DFT results

When WGe2 [Fddd] is calculated with HSE06, the electronic DOS in a window of about ±0.2 eV centered on the Fermi energy is 0.343 states/eV per atom.